First-principles data

Ge3Se4 (P212121, No. 19) | DFT-HSE06 | calculated band-gap energy 1.04 eV
Mg3Al (Pm-3m) | DFT-r2SCAN | K0 49 GPa